Calculated properties

Crystal & System & Method & Remark & Result \\
\hline
o-Hf₀.₅Zr₀.₅O₂(100)/a-SiO₂ heterostructure & Zr atom (bonded to 7 O at 1.99 to 2.62 Å; 3.3 Å from the defect's centre; 1.5 Å into the orthorhombic Hf0.5Zr0.5O2 from the interface) at an O vacancy with added N (charge +5; 1.0 Å into the amorphous SiO2 from the interface) in a stack & r²SCAN ΔSCF on HSE06 geometries & atoms' shifts narrowly missed their lab check; one small model of the interface; the alloy is an ordered stand-in; includes a wider rearrangement of the stack; atoms move off their sites; the passivant doesn't stay bonded at the defect; a final state kept from drawing electrons into an empty level & core-level Zr 3d binding-energy shift (relative to the mean line inside the orthorhombic Hf0.5Zr0.5O2 without the defect) 1.42 eV \\
orthorhombic Hf0.5Zr0.5O2 between TiN(111) electrodes with 5.6 more O per nm² & Zr atom (bonded to 8 O at 2.01 to 2.44 Å; bonded to the added O; 2.8 Å into the orthorhombic Hf0.5Zr0.5O2 from the electrode's outer plane that the polarization points away from) at interstitial O (1.5 Å into the orthorhombic Hf0.5Zr0.5O2 from the electrode's outer plane that the polarization points away from) in a stack & LAK ΔSCF on r²SCAN geometries & atoms' shifts narrowly missed their lab check; one small model of the interface; the oxide has a head-to-head domain wall; includes a wider rearrangement of the stack; atoms move off their sites; without the defect, a final state screened by an electron from the metal, up to 1 eV under the poorly screened one; a final state screened by an electron from the metal, up to 1 eV under the poorly screened one & core-level Zr 3d binding-energy shift (relative to the same atom without the defect) -0.27 eV \\